Task: estimate the r2SCAN meta-GGA result for nickel selenate (NiSeO₄) (Cmcm).
Answer: magnetic moment per atom 0.00 μB/atom

Task: estimate the r2SCAN meta-GGA result for LiLa₂IrO₆ (P2₁/c).
Answer: magnetic moment per atom 0.00 μB/atom

Task: estimate the DFT (PBE) result for NdNiAs (P6₃/mmc) (remark: 4f moments left out).
Answer: magnetic moment per atom 0.00 μB/atom

Task: estimate the r2SCAN meta-GGA result for Rh₃Zn (Pm3̄m).
Answer: magnetic moment per atom 0.00 μB/atom

Q: What does r2SCAN meta-GGA give for BePdF₆ (P1̄)?
A: The magnetic moment per atom is 0.00 μB/atom.

Task: estimate the r2SCAN meta-GGA result for NaHg (Fd3̄m).
Answer: magnetic moment per atom 0.00 μB/atom

Q: What does r2SCAN meta-GGA give for Li₄PdO₄ (C2/m)?
A: The magnetic moment per atom is 0.00 μB/atom.

Task: estimate the r2SCAN meta-GGA result for CsHgF (P4/nmm).
Answer: magnetic moment per atom 0.00 μB/atom

Q: What does r2SCAN meta-GGA give for φ-AgIn₂?
A: The magnetic moment per atom is 0.00 μB/atom.

Q: What does r2SCAN meta-GGA give for Ti₂SiO₆ (P1̄)?
A: The magnetic moment per atom is 0.00 μB/atom.

Q: What does r2SCAN meta-GGA give for SmRuAsO (P4/nmm) (remark: 4f moments left out)?
A: The magnetic moment per atom is 0.00 μB/atom.

Task: estimate the r²SCAN+U result for Co₃O(PO₄)₂(OH) (P1).
Answer: magnetic moment per atom 0.00 μB/atom